Simulation summary

## decomposition of adsorbed SiH₂N(C(CH₃)(NCH₃))(CH₃) to adsorbed N,N'-dimethylacetamidinate and adsorbed SiH₂ over the Ni/Si-terminated (111) surface of NiSi, Me-amd: N,N'-dimethylacetamidinate
harmonic transition-state theory on RPBE//rev-vdW-DF2 results
log₁₀ of the forward rate constant k_f (s⁻¹) at 200 °C: 7.8
log₁₀ of the forward rate constant k_f (s⁻¹) at 300 °C: 8.9
log₁₀ of the forward rate constant k_f (s⁻¹) at 400 °C: 9.7
lg(k_rev/s⁻¹) at 300 °C, site-normalised, unit coverages: 2.9

## gaseous NbBr2
r2SCAN-D4//PBE0-D3(BJ) results
E(BS doublet) − E(quartet): 48.9 kJ mol⁻¹

## otherwise hydrogen-covered silicon (110) face, band of the symmetric Si-H stretch of SiH3 bonded to Si (one mode per cell) at the reacting site after the step SiH3Cl(g) → SiH3* + Cl* (at two bonded surface atoms (bare Si and bare Si)), simulation cell of 1.3 nm²
PBEsol results
remark: the product may have lower forms
average length of the bonds undergoing the stretching vibration: 1.501 Å

## amorphous HfO2 with 6.7 OH per nm², reaction O-H* + Hf(MeCp)2Me2 → O-Hf(MeCp)Me2* + MeCpH (Hf(MeCp)2Me2 = dimethylbis(methylcyclopentadienyl)hafnium) at a full inhibitor layer of aniline (bound by aniline + OH* → C6H6N* + H2O; 4.2 per nm²), less one molecule per cell,, 1.19 nm² cell
r2SCAN+rVV10 results
remark: not checked against measurements; a surface atom is drawn up, over an unknown barrier; one patch of a glass that a learned potential made
reaction energy from the separated reactants to the adsorbed products: 1.77 eV
overall energy change of reaction from isolated reactants to isolated products: 0.96 eV

## polar o-ZrO₂ co-doped on the cation sublattice with Lu (6.25%) and Ta (6.25%), zero external stress, one Zr₂₈Lu₂Ta₂O₆₄ SQS supercell, one domain, index 1 for the long axis and 3 for the polar axis, pointing along P relative to fluorite
r2SCAN+rVV10 results
remark: not checked against measurements
C44: 87 GPa
C55: 89 GPa
C66: 125 GPa

## the gas-phase dissociative electron attachment e⁻ + RhCl2Br → RhCl2⁻ + Br
ωB97M-V//ωB97X-D3(BJ) results
remark: not checked against measurements; a ground state's spin is unsure
0 K thermochemical limit for the reaction: -1.96 eV

## gaseous ZnCl(OPh), name: chloro(phenoxo)zinc
binary-encounter-Bethe (BEB) theory on Hartree-Fock orbitals with an ωB97M-V threshold results
remark: not checked against measurements
k_ion (Maxwellian electrons, k_BT = 2 eV): 6.5e-16 m³/s
k_ion (Maxwellian electrons, k_BT = 3 eV): 4.4e-15 m³/s
k_ion (Maxwellian electrons, k_BT = 5 eV): 2.6e-14 m³/s
k_ion (Maxwellian electrons, k_BT = 10 eV): 1.3e-13 m³/s

## surface reaction CHCHCCHC* + O* ⟶ CCHCCHC* + OH* on the Rh(111) slab
optB88-vdW//rev-vdW-DF2 results
remark: not checked against measurements
ΔE_r (each adsorbed species calculated separately): 0.63 eV

## the reaction HfH* → Hf* + H* on Hf/N-terminated HfN(100)
harmonic transition-state theory on optB88-vdW//rev-vdW-DF2 results
remark: the same calculation in rev-vdW-DF2 missed its lab check on barriers; the program warned about an electronic state
log₁₀ of the forward rate constant k_f (s⁻¹) at 200 °C: 3.8
log₁₀ of the forward rate constant k_f (s⁻¹) at 300 °C: 5.5
log₁₀ of the forward rate constant k_f (s⁻¹) at 400 °C: 6.6
lg(k_rev/s⁻¹) at 300 °C, site-normalised, unit coverages: 10.4

## low-density amorphous structure of InGaZnO₄ at 5.24 grams per cubic centimetre, Ga atom (bonded to 4 O; 3.73 Å from the defect) at interstitial H (charge +1; as a hydroxyl; nearest metals Zn at 2.5 Å, In at 2.7 Å, Ga at 3.2 Å, Ga at 3.4 Å and Zn at 3.5 Å)
LAK on r2SCAN geometries results
remark: such values missed their lab check; a learned potential made the glass
C_Q(⁷¹Ga): -13.0 MHz

## polar orthorhombic (Pca2_1) HfO₂, Zr on 50% of cation sites, dopants filling adjacent cation planes in turn, planes normal to the polar phase's c axis, σ = 0, Hf₁₆Zr₁₆O₆₄ supercell
r2SCAN+rVV10 results
unit-cell edge length a: 5.250 Å
unit-cell dimension along the b axis: 5.040 Å
c: 5.063 Å

## gaseous TiCl(NH3)⁻, triplet, anion of: amminechlorotitanium
B2GP-PLYP-D3(BJ)//ωB97X-D3(BJ) results
remark: the singlet is spin-contaminated, so the true gap is probably about twice this
singlet–triplet splitting ΔE_ST (singlet minus triplet, no ZPE): 0.45 eV

## SrAu3In3 in Pmmn, r2SCAN structure, axes a < b < c
PBEsol results
mean Fermi velocity v_F: 7.94 ×10⁵ m/s

## the gas-phase dissociation GeMe(SiH3) → Ge(SiH3) + CH3
r2SCAN-D4//ωB97X-D3(BJ) results
remark: not checked against measurements
0 K bond dissociation energy: 2.46 eV

## CH₂CO* on Ni(111)
detailed balance with unit sticking on rev-vdW-DF2 results
remark: this method missed its lab check on binding energies
log10(k_d/s⁻¹) for desorption at 200 °C: 3.0
log10(k_d/s⁻¹) for desorption at 300 °C: 5.5
log10(k_d/s⁻¹) for desorption at 400 °C: 7.2

## splitting of a free MoH₄ molecule into neutral MoH₃ and H fragments
CCSD(T)//ωB97X-D3(BJ) results
remark: not checked against measurements
0 K bond dissociation energy: 2.45 eV

## aqueous-phase Si–O bond scission by H₃PO₄ in the Si model cluster SiH(SiH₃)₂-OH, 3 additional explicit water molecules, 1 M etchant, associative pathway, not the lowest path found
ωB97M-V/C-PCM//B3LYP-D4 results
remark: this method missed its lab check; rough, as a constrained structure stands in for a saddle
Gibbs free energy of activation ΔG‡ at 25 °C for the greatest climb from the reactants or any previously reached minimum: 61.0 kJ mol⁻¹

## gaseous Nb(vinyl)Cl4, name: tetrachloro(vinyl)niobium
ωB97X-D3(BJ) results
distance from central Nb to ligand C: 2.115 Å
center-to-ligand d_min(Nb–Cl): 2.262 Å
max. central atom-ligand distance d(Nb-Cl): 2.307 Å
minimum C-Nb-Cl angle: 82 degrees
widest angle at niobium between Nb–C and Nb–Cl bonds: 120 degrees
min ∠Cl-Nb-Cl: 93 degrees

## gaseous AgCl(NH3), name: amminechlorosilver
binary-encounter-Bethe (BEB) theory on Hartree-Fock orbitals with an ωB97M-V threshold results
remark: not checked against measurements; Hartree-Fock's electronic state may differ from DFT's
total EI cross section (10 eV): 0.307 Å²
total EI cross section (12 eV): 1.29 Å²
total EI cross section (15 eV): 2.80 Å²
total EI cross section (20 eV): 5.26 Å²
total EI cross section (30 eV): 8.71 Å²
total EI cross section (50 eV): 11.5 Å²

## thermal PtSi ALD on PtSi(011) (Si termination, b < a < c) with Pt(PF₃)₄ precursor followed by SiH₃CH₃ co-reactant, doses: 10 Pa for 2 s then 100 Pa for 10 s, with 5 s purges
a mean-field microkinetic model on optB88-vdW//rev-vdW-DF2 (worse than guessing on published processes) results
remark: this model missed its lab check; growth from the precursor alone may be false; saturation is unsure, as dense layers rebuild the surface; no growth of PtSi, with solid C favoured; that may be false, as this functional puts deposition too far uphill
net areal density of Pt atoms added per cycle at 200 °C: 0.00 atoms/nm²
net areal density of Si atoms added per cycle at 200 °C: 0.00 atoms/nm²
net areal density of Pt atoms added per cycle at 300 °C: 0.00 atoms/nm²
net areal density of Si atoms added per cycle at 300 °C: 0.00 atoms/nm²
net areal density of Pt atoms added per cycle at 400 °C: 0.024 atoms/nm²
net areal density of Si atoms added per cycle at 400 °C: 0.024 atoms/nm²

## β-Ga2O3 in C2/m, Sr on Ga's site, on the 4i site with 6 O neighbours at a mean 2.00 Å
DD-RSH-CAM results
remark: a lower state may be missing; a further charge may be stable; this method missed its lab check
lower end of the stable charge-state range: -1 e

## hydroxylated wurtzite ZnO(0001), with 5.6 bridging OH per nm², C atom (in C5H7O2; bonded to O and 2 C; one of 2 alike) of reacted acetylacetone (enol) (split into C5H7O2 (on Zn) and H (on O)), coverage 0.92 per nm²
HSE06 ΔSCF on r2SCAN+rVV10 geometries results
remark: the slab has an unscreened polarization field; the slab's own field lowers the top's lines by roughly 0.2 eV against the substrate's; other products may be lower; less sure, as electrons probably drifted into a level that the hole pulls down
C 1s XPS binding energy referred to the vacuum level of the surface before adsorption and calibrated to a single measured peak: 290.71 eV

## cluster of 5 molybdenum atoms on the (101) face of α-cristobalite SiO₂ bearing 4.9 silicon-bound CH₃ groups per square nanometer, most favorable stacked or standing-up configuration
r2SCAN+rVV10 results
shortest Mo-Mo distance in the cluster: 2.21 Å
shortest adsorbate–H(surface) distance: 1.98 Å
sum of the Bader charges of the cluster atoms: 0.32 e
net Hirshfeld spin moment of the cluster: 0.0 μB
cluster adhesion energy referenced to the unrelaxed gas-phase cluster in its supported shape (positive means bound): 1.77 eV

## gas-phase reaction SnMe3(NEt2) → SnMe3 + NEt2
r2SCAN-D4//PBE0-D3(BJ) results
remark: not checked against measurements
enthalpy of bond dissociation at 298 K: 233.3 kJ mol⁻¹

## pristine Mo(110), surface Mo atom (bonded to 10 Mo, and to 2 C of the adsorbate; 0.1 Å above the adsorbate-free surface's top heavy atom; one of 2 alike) beside intact adsorbed RuCp2, adsorbed at an areal density of 0.89/nm²
r2SCAN ΔSCF on r2SCAN+rVV10 geometries results
remark: its lab check passed, but had no case like this; partly dissociated, with a bond stretched by over 18%
E_B(Mo 3d5/2) (E_F = 0, calibrated to one experimental line): 227.79 eV
Mo 3d5/2 BE shift from the substrate signal: -0.10 eV
initial-state contribution to the substrate-referenced molybdenum 3d5/2 binding-energy shift: 0.05 eV
Mo 3d5/2 final-state shift vs. the substrate line: -0.15 eV

## an O vacancy with added H and F near the interface of amorphous Al2O3 on amorphous InGaZnO4, 1.2 Å into the amorphous Al2O3 from interface 1
HISS results
remark: one site in one model; includes a wider rearrangement of the stack; a lower structure may be missing; not checked against measurements
binding energy (positive if bound) relative to a free H atom and a free F atom (charge +2 before and after): 7.13 eV
binding energy (positive if bound) relative to a free H atom and a free F atom (Fermi level at the VBM of amorphous InGaZnO4): 7.13 eV
binding energy (positive if bound) relative to a free H atom and a free F atom (Fermi level at mid-gap of amorphous InGaZnO4): 7.13 eV
binding energy (positive if bound) relative to a free H atom and a free F atom (Fermi level at the CBM of amorphous InGaZnO4): 7.13 eV

## gas-phase reaction AsH2(iPr) → AsH + C3H8
ωB97M(2)//ωB97M-V results
remark: not checked against measurements; the products need a change of spin
one-step enthalpy of the transition state relative to the reactants at 298 K: 201.5 kJ mol⁻¹

## H interstitial in amorphous In-Ga-O (In:Ga = 3:1), E_F at CBM, ½H₂ as reference state, 180-atom structure no. 1
HSE06 results
remark: a learned potential made the glass; not checked against measurements; includes a lasting rearrangement of the glass
most-stable-site formation energy (charge -1, OH plus two adjacent trapped electrons): -0.21 eV

## aqueous cleavage of the Si-O bond of SiF2-O in the ring SiF2O(SiH2O)2 (a cluster model of strained SiO2) by water (helped by H3PO4), 1 M etchant, 3 more waters treated explicitly, associative channel
ωB97M-V/SMD//B3LYP-D4 results
remark: this method missed its lab check; in ωB97M-V/SMD it lies below a neighboring minimum, so is no barrier from that side
ΔG‡(TS2, H transfer) measured from the separated reactants at 25 °C: 33.5 kJ mol⁻¹
ΔG(TS3, Si–O cleavage + H transfer) vs. separated reactants at 25 °C: 35.9 kJ mol⁻¹

## amorphous phase of In-Ga-Zn-O with 3:1:1 cation stoichiometry, O atom (bonded to 3 In and 1 Ga; 3.62 Å from the defect) at an O vacancy (charge +2; the missing O was bonded to 2 In and 2 Zn; nearest metals In at 2.0 Å, Zn at 2.3 Å, Zn at 2.3 Å, In at 3.0 Å and Zn at 3.4 Å)
LAK on r2SCAN geometries results
remark: such values missed their lab check; a learned potential made the glass; includes a lasting rearrangement of the glass
electric quadrupole coupling constant C_Q of the O-17 nucleus: -2.52 MHz

## the aqueous cleavage of the Si-N bond of SiF3-NHSiH3 (a cluster model of silicon nitride) by F⁻, 1 further explicit water, etchant at 1 mol/L, an alternative to the lowest path found, associative path
ωB97M-V/SMD//B3LYP-D4 results
remark: this method missed its lab check; with so few waters the separated reactants lie too high, so the etchant seems too reactive; ωB97M-V's Si-N barriers are far below those from measured etch rates
Gibbs free energy of activation ΔG‡ at 25 °C for the greatest climb from the reactants or any previously reached minimum: 86.0 kJ mol⁻¹

## amorphous phase of In-Ga-Zn-O with 5:1:6 cation stoichiometry, O atom (bonded to 3 In and 1 Ga; 3.94 Å from the defect) at interstitial H (charge +1; as a hydroxyl; nearest metals Zn at 2.2 Å, Zn at 2.5 Å, In at 2.6 Å, In at 2.7 Å and Ga at 2.9 Å)
HSE06 on r2SCAN geometries results
remark: such values missed their lab check; a learned potential made the glass
electric quadrupole coupling constant C_Q of the O-17 nucleus: 2.00 MHz